crystal & symmetry & case & functional & distance from zinc to the furthest atom in its first coordination sphere [Å] & ΔV/V$_0$ [%] \\
\hline
magnesium zinc tungsten oxide MgZnW$_2$O$_8$ & P2, monoclinic & at 12 GPa & DFT (PBE) & 2.143 & -7.096 \\